First-principles data

[r2SCAN on r2SCAN+rVV10 geometries] 2H-MoTe2 (P63/mmc) with Ta on 12.5% of the Mo sites (1.6×10²¹ cm⁻³), bulk layered crystal, periodic array of neutral dopants, at the undoped r2SCAN+rVV10 lattice, no spin-orbit coupling (remark: not checked against measurements; the sampled k-points may miss some valleys): Fermi level position below the valence band maximum of the undoped host at the same hole concentration with a jellium background = 0.228 eV
[r²SCAN] diamond cubic elemental silicon (Fd-3m, #227), N interstitial, total magnetization (μB): 1 for q = 0, 0 for q = -1, metastable minimum for q = 0 (remark: such values missed their lab check): Franck–Condon shift d_FC in charge state 0, from the geometry of charge state -1 = 0.09 eV, S_HR in charge state 0, from the geometry of charge state -1 = 4.4, energy of the effective phonon mode at charge 0, 1D configuration coordinate for the 0/-1 transition = 21 meV, Franck–Condon shift d_FC in charge state -1, from the geometry of charge state 0 = 0.11 eV, S_HR in charge state -1, from the geometry of charge state 0 = 6.0, energy of the effective phonon mode at charge -1, 1D configuration coordinate for the 0/-1 transition = 18 meV
[RPBE//r2SCAN+rVV10] β-Si3N4(0001) surface terminated with 6.0 F and 6.0 NH per nm², etch step (*N)SiF3 + CHF3(g) → *N(CHF2) + SiF4(g) (CHF3 breaking the last Si-N back bond; once the site has reacted with 2 HF), in-plane supercell area: 1.50 nm2 (remark: not checked against measurements): pre-reaction adsorption energy, negative for a bound state = 0.11 eV, net reaction energy including product desorption, relative to the separated reactants = -0.53 eV, ΔE (separated reactants → separated products, best site) = -0.73 eV, reaction energy with products still adsorbed, relative to the separated reactants = -0.33 eV
[binary-encounter-Bethe (BEB) theory on Hartree-Fock orbitals with an ωB97M-V threshold] gaseous BMe2(OCH2CF3), name: dimethyl(2,2,2-trifluoroethoxy)borane (remark: not checked against measurements): total electron ionization cross section at 100 eV = 14.6 Å², total electron ionization cross section at 200 eV = 12.6 Å², total electron ionization cross section at 500 eV = 7.86 Å², total electron ionization cross section at 1000 eV = 4.90 Å²